First-principles data

At the HSE06 on r²SCAN geometries level, a Zn atom (bonded to 4 O; 3.25 Å from the defect) at an O vacancy holding one H (charge -1; as H on metal; the missing O was bonded to 4 Zn; nearest metals Zn at 1.9 Å, Zn at 2.0 Å, Zn at 2.1 Å, Zn at 2.2 Å and Zn at 3.4 Å) in a-GaZnO (Ga:Zn = 1:5) (remark: such values missed their lab check; a learned potential made the glass; it may ionize in a larger cell; metals trap two of the electrons, and in HSE06 such forms are almost never as stable as charge +1) shows a ⁶⁷Zn NQCC (C_Q) of 16.6 MHz.